{"compound": "AbA–BcB stacking of bilayer MoSSe with its Se-Mo-S sheets in Se-to-Se contact", "system": "under a vertical pressure of 2 GPa, sites lettered from the bottom, anions in capitals", "method": "HSE06 on r2SCAN+rVV10 geometries", "remark": "not checked against measurements", "splitting of the top two valence bands at K [meV]": 70, "mean electrostatic potential at the upper layer's atoms minus the lower's [mV]": -54.6}